Simulation summary

We ran r²SCAN on a Zn atom (neighbours O at 2.01, 2.13, 2.15, 2.26 and 2.34 Å; H at 1.71 Å; nearest metal Zn at 2.82 Å; 1.71 Å from the defect) at interstitial H (charge -1; as H on metal; nearest metals Zn at 1.7 Å, Zn at 1.7 Å, In at 2.6 Å, Zn at 2.8 Å and Zn at 3.0 Å) in a-In-Zn-O (cation ratio In:Zn = 1:3) (remark: not checked against measurements; a learned potential made the glass; usually not the lowest form at this charge; includes a lasting rearrangement of the glass; without the cell's charged background, about 0.2 eV higher per unit of positive charge; with the core hole its sign may differ) and found that its initial-state ΔBE(Zn 1s) vs. the Zn mean in the defect-free film is -0.11 eV and its initial-state contribution to the Zn 1s binding energy shift, referenced to the same atom with no defect present is 0.27 eV. We ran r²SCAN on a Zn atom (bonded to 4 O; 3.56 Å from the defect) at interstitial H (charge -1; as H on metal; nearest metals Zn at 1.7 Å, In at 1.9 Å, Ga at 2.9 Å, Zn at 3.4 Å and Zn at 3.5 Å) in amorphous 1:1:2 indium-gallium-zinc oxide (remark: not checked against measurements; a learned potential made the glass; usually not the lowest form at this charge; without the cell's charged background, about 0.2 eV higher per unit of positive charge; with the core hole its sign may differ) and found that its initial-state ΔBE(Zn 1s) vs. the Zn mean in the defect-free film is 0.29 eV and its initial-state contribution to the Zn 1s binding energy shift, referenced to the same atom with no defect present is 0.10 eV. We ran r²SCAN on a Zn atom (bonded to 4 O and 1 H; to 4 O without the defect; 1.72 Å from the defect) at an O vacancy holding two H (charge +2; as one H on metal and a hydroxyl; the missing O was bonded to 3 Zn; nearest metals Zn at 1.8 Å, Zn at 2.2 Å, Zn at 2.5 Å, Zn at 3.2 Å and In at 3.7 Å) in amorphous InGaZnO4 (cooled at 270 K/ps) (remark: not checked against measurements; a learned potential made the glass; without the cell's charged background, about 0.2 eV higher per unit of positive charge; with the core hole its sign may differ) and found that its initial-state ΔBE(Zn 1s) vs. the Zn mean in the defect-free film is 0.48 eV and its initial-state contribution to the Zn 1s binding energy shift, referenced to the same atom with no defect present is 0.53 eV. When a Zn atom (bonded to 3 O; to 4 O without the defect; 2.40 Å from the defect) at interstitial H (charge -1; as a hydroxyl; nearest metals Zn at 2.4 Å, Zn at 2.5 Å, Zn at 2.5 Å, Zn at 2.6 Å and Zn at 2.7 Å) in a-In-Zn-O (cation ratio In:Zn = 1:5) is calculated with r²SCAN (remark: not checked against measurements; a learned potential made the glass; metals trap two of the electrons, and in HSE06 such forms are almost never as stable as charge +1; includes a lasting rearrangement of the glass; without the cell's charged background, about 0.2 eV higher per unit of positive charge; with the core hole its sign may differ), the initial-state ΔBE(Zn 1s) vs. the Zn mean in the defect-free film is 1.06 eV and the initial-state contribution to the Zn 1s binding energy shift, referenced to the same atom with no defect present is 1.35 eV. We ran r²SCAN on a Zn atom (bonded to 4 O; to 3 O without the defect; 3.88 Å from the defect) at an O vacancy holding one H (charge -1; as H on metal; the missing O was bonded to 2 In and 2 Zn; nearest metals Zn at 1.8 Å, Zn at 1.9 Å, In at 2.1 Å, In at 2.5 Å and Zn at 3.6 Å) in amorphous In-Ga-Zn oxide (In:Ga:Zn = 4:2:3) (remark: not checked against measurements; a learned potential made the glass; it may ionize in a larger cell; metals trap two of the electrons, and in HSE06 such forms are almost never as stable as charge +1; without the cell's charged background, about 0.2 eV higher per unit of positive charge; with the core hole its sign may differ) and found that its initial-state ΔBE(Zn 1s) vs. the Zn mean in the defect-free film is 0.02 eV and its initial-state contribution to the Zn 1s binding energy shift, referenced to the same atom with no defect present is -0.51 eV. When a Zn atom (neighbours O at 1.93, 1.93 and 2.03 Å; H at 1.66 Å; nearest metal Zn at 2.92 Å; 1.66 Å from the defect) at an O vacancy holding two H (charge 0; as two H on metals; the missing O was bonded to 4 Zn; nearest metals Zn at 1.9 Å, Zn at 2.0 Å, Zn at 2.1 Å, Zn at 2.1 Å and Zn at 3.7 Å) in amorphous 1:1:4 indium-gallium-zinc oxide is calculated with r²SCAN (remark: not checked against measurements; a learned potential made the glass; includes a lasting rearrangement of the glass; with the core hole its sign may differ), the initial-state ΔBE(Zn 1s) vs. the Zn mean in the defect-free film is 0.29 eV and the initial-state contribution to the Zn 1s binding energy shift, referenced to the same atom with no defect present is 0.30 eV. We ran r²SCAN on a Zn atom (bonded to 4 O; 3.78 Å from the defect) at an O vacancy holding two H (charge +2; as one H on metal and a hydroxyl; the missing O was bonded to 1 In, 1 Ga and 2 Zn; nearest metals Zn at 1.8 Å, Zn at 2.0 Å, Ga at 2.2 Å, In at 2.9 Å and Zn at 3.3 Å) in amorphous 2:1:2 indium-gallium-zinc oxide (remark: not checked against measurements; a learned potential made the glass; without the cell's charged background, about 0.2 eV higher per unit of positive charge; with the core hole its sign may differ) and found that its initial-state ΔBE(Zn 1s) vs. the Zn mean in the defect-free film is 0.14 eV and its initial-state contribution to the Zn 1s binding energy shift, referenced to the same atom with no defect present is 0.05 eV. We ran r²SCAN on a Zn atom (bonded to 4 O; 2.10 Å from the defect) at an O vacancy (charge +2; the missing O was bonded to 1 In, 1 Ga and 2 Zn; nearest metals Zn at 2.1 Å, Zn at 2.1 Å, In at 2.4 Å, Ga at 2.6 Å and In at 3.0 Å) in amorphous 2:1:3 indium-gallium-zinc oxide (remark: not checked against measurements; a learned potential made the glass; without the cell's charged background, about 0.2 eV higher per unit of positive charge; with the core hole its sign may differ) and found that its initial-state ΔBE(Zn 1s) vs. the Zn mean in the defect-free film is 0.28 eV and its initial-state contribution to the Zn 1s binding energy shift, referenced to the same atom with no defect present is 0.34 eV. When a Zn atom (bonded to 5 O; 3.18 Å from the defect) at interstitial H (charge -1; as H on metal; nearest metals In at 1.9 Å, Zn at 1.9 Å, Zn at 2.4 Å, In at 2.5 Å and Ga at 3.2 Å) in amorphous 5:1:6 indium-gallium-zinc oxide is calculated with r²SCAN (remark: not checked against measurements; a learned potential made the glass; usually not the lowest form at this charge; without the cell's charged background, about 0.2 eV higher per unit of positive charge; with the core hole its sign may differ), the initial-state ΔBE(Zn 1s) vs. the Zn mean in the defect-free film is -0.44 eV and the initial-state contribution to the Zn 1s binding energy shift, referenced to the same atom with no defect present is -0.10 eV. We ran r²SCAN on a Zn atom (bonded to 4 O; 3.53 Å from the defect) at an O vacancy (charge 0; the missing O was bonded to 1 Ga and 2 Zn; nearest metals Ga at 1.6 Å, Zn at 1.7 Å, Zn at 1.8 Å, In at 3.0 Å and Ga at 3.4 Å) in amorphous 5:1:3 indium-gallium-zinc oxide (remark: not checked against measurements; a learned potential made the glass; with the core hole its sign may differ) and found that its initial-state ΔBE(Zn 1s) vs. the Zn mean in the defect-free film is 0.55 eV and its initial-state contribution to the Zn 1s binding energy shift, referenced to the same atom with no defect present is -0.01 eV. We ran r²SCAN on a Zn atom (bonded to 4 O; 3.45 Å from the defect) at an O vacancy holding two H (charge 0; as two H on metals; the missing O was bonded to 4 Zn; nearest metals Zn at 1.7 Å, Zn at 1.8 Å, Zn at 2.8 Å, Zn at 2.9 Å and Zn at 3.7 Å) in amorphous Ga-Zn oxide (Ga:Zn = 1:5) (remark: not checked against measurements; a learned potential made the glass; with the core hole its sign may differ) and found that its initial-state ΔBE(Zn 1s) vs. the Zn mean in the defect-free film is -0.75 eV and its initial-state contribution to the Zn 1s binding energy shift, referenced to the same atom with no defect present is -0.40 eV. We ran r²SCAN on a Zn atom (bonded to 4 O; 3.54 Å from the defect) at an O vacancy holding one H (charge +1; as H on metal; the missing O was bonded to 2 In and 1 Zn; nearest metals In at 2.0 Å, Zn at 2.1 Å, In at 2.2 Å, In at 3.1 Å and Zn at 3.7 Å) in amorphous In-Zn oxide (In:Zn = 1:1) (remark: not checked against measurements; a learned potential made the glass; without the cell's charged background, about 0.2 eV higher per unit of positive charge; with the core hole its sign may differ) and found that its initial-state ΔBE(Zn 1s) vs. the Zn mean in the defect-free film is -0.07 eV and its initial-state contribution to the Zn 1s binding energy shift, referenced to the same atom with no defect present is 0.00 eV. We ran r²SCAN on a Zn atom (bonded to 5 O; 3.61 Å from the defect) at an O vacancy (charge +2; the missing O was bonded to 2 Ga and 1 Zn; nearest metals Ga at 2.3 Å, Zn at 2.7 Å, Ga at 3.2 Å, Ga at 3.4 Å and Zn at 3.5 Å) in amorphous 1:3:2 indium-gallium-zinc oxide (remark: not checked against measurements; a learned potential made the glass; without the cell's charged background, about 0.2 eV higher per unit of positive charge; with the core hole its sign may differ) and found that its initial-state ΔBE(Zn 1s) vs. the Zn mean in the defect-free film is -0.22 eV and its initial-state contribution to the Zn 1s binding energy shift, referenced to the same atom with no defect present is -0.05 eV. We ran r²SCAN on a Zn atom (bonded to 5 O; 3.50 Å from the defect) at an O vacancy holding one H (charge -1; as H on metal; the missing O was bonded to 2 In and 1 Ga; nearest metals In at 2.0 Å, In at 2.3 Å, Ga at 2.4 Å, Ga at 3.0 Å and Zn at 3.5 Å) in amorphous 3:1:2 indium-gallium-zinc oxide (remark: not checked against measurements; a learned potential made the glass; metals trap two of the electrons, and in HSE06 such forms are almost never as stable as charge +1; without the cell's charged background, about 0.2 eV higher per unit of positive charge; with the core hole its sign may differ) and found that its initial-state ΔBE(Zn 1s) vs. the Zn mean in the defect-free film is -0.13 eV and its initial-state contribution to the Zn 1s binding energy shift, referenced to the same atom with no defect present is -0.02 eV. When a Zn atom (bonded to 5 O; 2.32 Å from the defect) at interstitial H (charge +1; as a hydroxyl; nearest metals Zn at 2.3 Å, Zn at 2.4 Å, Ga at 2.5 Å, Zn at 2.5 Å and Zn at 2.6 Å) in a-Ga-Zn-O (cation ratio Ga:Zn = 1:2) is calculated with r²SCAN (remark: not checked against measurements; a learned potential made the glass; without the cell's charged background, about 0.2 eV higher per unit of positive charge; with the core hole its sign may differ), the initial-state ΔBE(Zn 1s) vs. the Zn mean in the defect-free film is -0.20 eV and the initial-state contribution to the Zn 1s binding energy shift, referenced to the same atom with no defect present is 0.32 eV. When a Zn atom (bonded to 5 O; 2.28 Å from the defect) at interstitial H (charge -1; as a hydroxyl; nearest metals Zn at 2.3 Å, Zn at 2.4 Å, Ga at 2.5 Å, Ga at 2.6 Å and In at 2.6 Å) in amorphous In-Ga-Zn oxide (In:Ga:Zn = 3:1:1) is calculated with r²SCAN (remark: not checked against measurements; a learned potential made the glass; it may ionize in a larger cell; metals trap two of the electrons, and in HSE06 such forms are almost never as stable as charge +1; without the cell's charged background, about 0.2 eV higher per unit of positive charge; with the core hole its sign may differ), the initial-state ΔBE(Zn 1s) vs. the Zn mean in the defect-free film is 0.00 eV and the initial-state contribution to the Zn 1s binding energy shift, referenced to the same atom with no defect present is 0.28 eV. When a Zn atom (bonded to 5 O; 2.41 Å from the defect) at interstitial H (charge -1; as a hydroxyl; nearest metals Zn at 2.3 Å, Zn at 2.4 Å, Ga at 2.5 Å, In at 2.7 Å and In at 3.0 Å) in amorphous 1:2:1 indium-gallium-zinc oxide is calculated with r²SCAN (remark: not checked against measurements; a learned potential made the glass; metals trap two of the electrons, and in HSE06 such forms are almost never as stable as charge +1; without the cell's charged background, about 0.2 eV higher per unit of positive charge; with the core hole its sign may differ), the initial-state ΔBE(Zn 1s) vs. the Zn mean in the defect-free film is -0.06 eV and the initial-state contribution to the Zn 1s binding energy shift, referenced to the same atom with no defect present is 0.16 eV. We ran r²SCAN on a Zn atom (bonded to 4 O; 3.92 Å from the defect) at an O vacancy holding one H (charge -1; as H on metal; the missing O was bonded to 3 In and 1 Zn; nearest metals Zn at 1.8 Å, In at 2.2 Å, In at 2.7 Å, In at 2.8 Å and In at 3.4 Å) in amorphous 2:1:1 indium-gallium-zinc oxide (remark: not checked against measurements; a learned potential made the glass; it may ionize in a larger cell; metals trap two of the electrons, and in HSE06 such forms are almost never as stable as charge +1; without the cell's charged background, about 0.2 eV higher per unit of positive charge; with the core hole its sign may differ) and found that its initial-state ΔBE(Zn 1s) vs. the Zn mean in the defect-free film is 0.21 eV and its initial-state contribution to the Zn 1s binding energy shift, referenced to the same atom with no defect present is 0.59 eV.